ferroelectric orthorhombic HfO<sub>2</sub>, Y<sub>Hf</sub>–Y<sub>Hf</sub> pair
functional: hybrid DFT (HSE06)
remark: the host may rearrange around Y_Hf–Y_Hf(+2); the host may rearrange around Y_Hf(+1)
binding energy (Fermi level at the host's own trapped hole's level, positive means attraction): 0.34 eV

C-type Y<sub>2</sub>O<sub>3</sub>, V<sub>O</sub>–N<sub>O</sub> pair
functional: hybrid DFT (HSE06)
binding energy (Fermi level in the middle of the gap, positive means attraction): 0.93 eV
binding energy (Fermi level at the conduction band minimum, positive means attraction): -0.13 eV
binding energy (neutral defects, positive means attraction): 2.20 eV

alpha-Al<sub>2</sub>O<sub>3</sub> [R-3c], Zr<sub>Al</sub>–Ge<sub>Al</sub> pair
functional: DFT (r2SCAN)
remark: some electrons of Ge_Al–Zr_Al(-4) may be the host's own; Ge_Al–Zr_Al(-4) may not be converged; the host may rearrange around Ge_Al–Zr_Al(-4); some electrons of Ge_Al(-3) may be the host's own
binding energy (Ge<sub>Al</sub>[−3] + Zr<sub>Al</sub>[−1] → (Ge<sub>Al</sub>-Zr<sub>Al</sub>)[−4], positive means attraction): 1.09 eV

beta-Si<sub>3</sub>N<sub>4</sub>, Si<sub>N</sub>–B<sub>Si</sub> pair
functional: hybrid DFT (HSE06)
remark: B_Si–Si_N can rearrange into a lower defect
binding energy (Fermi level at the valence band maximum, positive means attraction): 3.90 eV

wurtzite GaN [P63mc], Mg on Ga's site next to P on N's site
functional: DFT (r2SCAN)
remark: Mg_Ga–P_N can rearrange into a lower defect
binding energy (Mg<sub>Ga</sub>[−1] + P<sub>N</sub>[+1] → (Mg<sub>Ga</sub>-P<sub>N</sub>)[0], positive means attraction): 0.45 eV
binding energy (Mg<sub>Ga</sub>[−1] + P<sub>N</sub>[0] → (Mg<sub>Ga</sub>-P<sub>N</sub>)[−1], positive means attraction): -0.29 eV

monoclinic ZrO<sub>2</sub> [P2<sub>1</sub>/c], Si<sub>Zr</sub>–N<sub>O</sub> pair
functional: hybrid DFT (HSE06)
binding energy (N<sub>O</sub>[+2] + Si<sub>Zr</sub>[0] → (N<sub>O</sub>-Si<sub>Zr</sub>)[+2], positive means attraction): 1.76 eV
binding energy (N<sub>O</sub>[−1] + Si<sub>Zr</sub>[0] → (N<sub>O</sub>-Si<sub>Zr</sub>)[−1], positive means attraction): 0.43 eV

4H-SiC, V<sub>Si</sub>–V<sub>Si</sub> pair
functional: DFT (r2SCAN)
remark: v_Si–v_Si(-4) can rearrange into a lower defect; v_Si–v_Si(-4) may not be converged; v_Si can rearrange into a lower defect
binding energy (V<sub>Si</sub>[−2] + V<sub>Si</sub>[−2] → (V<sub>Si</sub>-V<sub>Si</sub>)[−4], positive means attraction): -1.39 eV

alpha-quartz SiO<sub>2</sub> [P3<sub>2</sub>21], H<sub>i</sub>–Al<sub>Si</sub> pair
functional: DFT (r2SCAN)
remark: Al_Si–H_i(-2) is lower with its parts further apart
binding energy (Al<sub>Si</sub>[−1] + H<sub>i</sub>[−1] → (Al<sub>Si</sub>-H<sub>i</sub>)[−2], positive means attraction): -1.06 eV